Q: What does DFT-r2SCAN give for a neutral vacancy on the cesium sublattice (VCs) (next to 6 F) in cubic Cs4HF3 (#221) (32 atoms per supercell) (remark: doubtful)?
A: The net spin magnetic moment per cell is 1 μB and the maximum spin magnetic moment on a single atom is 0.232 μB.